Simulation summary

HSE03 run on hexagonal SrNi (#194) finished: theoretical band gap = 0.00 eV